Simulation summary

## ordered Ge0.5Si0.5O2 [No. 65], external pressure of 3 GPa
PBEsol results
longest distance from Si to its first shell of neighbours: 1.795 Å
change in volume: -1.121 %

## ordered Si0.5Ge0.5 [No. 8], +1.5% [100] uniaxial strain
LDA results
longest distance from Si to its first shell of neighbours: 2.416 Å
mean transverse strain: -0.334 %

## ordered NiSi0.75Ge0.25 [No. 6], +1% [100] uniaxial strain
PBE results
longest distance from Si to its first shell of neighbours: 2.748 Å
mean transverse strain: -0.293 %